Computed values

Formula	Space group	Functional	Calculated band gap [eV]
C$_{8}$H$_{6}$O$_{4}$	P$\bar{1}$	HSE06+D3(BJ)	3.7